At the DFT (PBEsol) level, tetragonal YMn2Pb2 in I4/mmm, No. 139 (remark: not the ground state) shows an enthalpy of formation of 0.2 eV per atom. At the DFT (PBEsol) level, cubic MgTiAuPd in F-43m, No. 216 shows an enthalpy of formation of -0.5 eV per atom. At the PET-OMat-S+D3(BJ) (machine-learned potential) level, monoclinic In2S2BrI in Cm, No. 8 shows an enthalpy of formation of -0.8 eV per atom. At the HSE06 hybrid DFT level, tetragonal K2SbO3F in I4mm, No. 107 shows an enthalpy of formation of -1.9 eV per atom. According to BLYP+D3(BJ), monoclinic MgGe4O9 in C2, No. 5 has an enthalpy of formation of -1.8 eV per atom. At the rev-vdW-DF2 level, trigonal Y3C2 in P-3m1, No. 164 shows an enthalpy of formation of -0.4 eV per atom. According to r²SCAN-L, orthorhombic Zn2PbO4 in Cmmm, No. 65 has an enthalpy of formation of -1.3 eV per atom. At the r2SCAN meta-GGA level, tetragonal BaGaSiF in P4/nmm, No. 129 shows an enthalpy of formation of -1.8 eV per atom. According to r2SCAN meta-GGA, trigonal Ga2B6N5P3 in P3m1, No. 156 has an enthalpy of formation of -0.3 eV per atom. According to r²SCAN+SOC, Au4AgIn in C2/m has an enthalpy of formation of -0.1 eV per atom. At the PET-OMat-S (machine-learned potential) level, MnFe3Al6 in Amm2 shows an enthalpy of formation of -0.3 eV per atom. At the DFT-LDA level, triclinic Sr4BrCl3I4 in P1, No. 1 (remark: doubtful: it includes the strain energy of another functional's geometry) shows an enthalpy of formation of -2.5 eV per atom. According to HSE06 hybrid DFT, hexagonal Ta4Mo3 in P6/mmm, No. 191 has an enthalpy of formation of 0.0 eV per atom. According to rVV10, monoclinic Br2ICl in C2/m, No. 12 has an enthalpy of formation of -0.4 eV per atom. At the r²SCAN+SOC level, orthorhombic Pb4ZnS4Te in Imm2, No. 44 (remark: doubtful: it includes the strain energy of another functional's geometry) shows an enthalpy of formation of -0.4 eV per atom. According to mBEEF, Ca2Sn2SbP in P4mm has an enthalpy of formation of -0.7 eV per atom.